CH3CH2CH2CH/Ni(111) by rev-vdW-DF2 → closest C(ads)–Ni(surf) contact 1.91 Å, closest H(ads)–Ni(surf) contact 1.65 Å, C-H bond length of the adsorbed species 1.19 Å, longest C-C bond length in the adsorbate 1.54 Å
CH3C(CH2)NCCHN adsorbed on δ-Ni2Si(100) (b < a < c setting) with Ni termination by rev-vdW-DF2 → closest C(ads)–Ni(surf) contact 1.95 Å, closest N(ads)–Si(surf) contact 1.80 Å, closest N(ads)–Ni(surf) contact 1.91 Å, longest C-C bond length in the adsorbate 1.51 Å, d_max(C-N) within the adsorbate 1.38 Å